According to SevenNet-0 (machine-learned potential), orthorhombic CdPt2CaSr (space group #44) (remark: without LO-TO splitting) has a maximum zone-center phonon frequency (no LO-TO splitting) of 161 1/cm.

At the DFT-PBE level, tetragonal Fe2BaPAs (space group #107) (remark: without LO-TO splitting) shows a maximum zone-center phonon frequency (no LO-TO splitting) of 400 1/cm.

According to PET-MAD-S 1.6 (machine-learned potential), tetragonal RuTiGe (space group #129) (remark: without LO-TO splitting) has a maximum zone-center phonon frequency (no LO-TO splitting) of 334 1/cm.

At the DFT-PBEsol level, TaNbB2 (space group Amm2) (remark: without LO-TO splitting) shows a maximum zone-center phonon frequency (no LO-TO splitting) of 623 1/cm.

At the MACE-MPA-0 (machine-learned potential) level, monoclinic lithium zinc germanate (space group #12) (remark: without LO-TO splitting) shows a maximum zone-center phonon frequency (no LO-TO splitting) of 578 1/cm.

According to PET-OMat-S (machine-learned potential), WVO4 (space group Cmmm) (remark: doubtful: it relaxed to a cell whose proportions differ from the given one's by over 8%; without LO-TO splitting) has a maximum zone-center phonon frequency (no LO-TO splitting) of 821 1/cm.

According to PET-OMAD-S (machine-learned potential), rhombohedral In2PSb (space group #166) (remark: without LO-TO splitting) has a maximum zone-center phonon frequency (no LO-TO splitting) of 180 1/cm.

At the MEAM (force field) level, tetragonal CoFe2Mn (space group #99) (remark: without LO-TO splitting) shows a maximum zone-center phonon frequency (no LO-TO splitting) of 278 1/cm.

According to PET-MAD-S 1.6 (machine-learned potential), trigonal MoTaN2 (space group #164) (remark: without LO-TO splitting) has a maximum zone-center phonon frequency (no LO-TO splitting) of 527 1/cm.

According to SevenNet-l3i5 (machine-learned potential), tetragonal FeMnCaAs2 (space group #119) (remark: doubtful: it relaxed to a cell whose proportions differ from the given one's by over 8%; without LO-TO splitting) has a maximum zone-center phonon frequency (no LO-TO splitting) of 245 1/cm.

According to DFT-PBEsol, orthorhombic SnHgTi2 (space group #47) (remark: without LO-TO splitting) has a maximum zone-center phonon frequency (no LO-TO splitting) of 240 1/cm.

At the PET-OMat-S (machine-learned potential) level, CsRbLu2Se4 (space group C2/m) (remark: without LO-TO splitting) shows a maximum zone-center phonon frequency (no LO-TO splitting) of 166 1/cm.

At the PET-MAD-S 1.6 (machine-learned potential) level, orthorhombic Pt2GeSi (space group #51) (remark: without LO-TO splitting) shows a maximum zone-center phonon frequency (no LO-TO splitting) of 319 1/cm.

At the DFT (r2SCAN) level, hexagonal MoSiC2 (space group #186) (remark: without LO-TO splitting) shows a maximum zone-center phonon frequency (no LO-TO splitting) of 778 1/cm.

According to DFT-PBE, Na3PSe4 (space group P-421c) (remark: without LO-TO splitting) has a maximum zone-center phonon frequency (no LO-TO splitting) of 427 1/cm.

According to SevenNet-0 (machine-learned potential), orthorhombic AlCuPt (space group #46) (remark: doubtful: it relaxed to a cell whose proportions differ from the given one's by over 8%; without LO-TO splitting) has a maximum zone-center phonon frequency (no LO-TO splitting) of 309 1/cm.